At the PET-MAD-S 1.6 (machine-learned potential) level, BiInZr6 in Pm-3, cubic shows a longitudinal acoustic velocity (polycrystalline average) of 4.468 km s⁻¹, a S-wave velocity of the polycrystalline material of 2.490 km s⁻¹ and a Θ_D (elastic) of 290.6 K.